## epsilon-Ti2N (space group P42/mnm), +2.4% uniaxial strain along [110]
GFN1-xTB (tight binding) results
E(ε) − E(0): 1.839 meV/atom
uniaxial stress (tension positive): 1.919 GPa